DFT results

## ordered Ba0.25Sr0.75O2 in Fmmm
r2SCAN results
ΔH_mix relative to SrO2 (Immm) and BaO2 (Immm): 8.336 meV per atom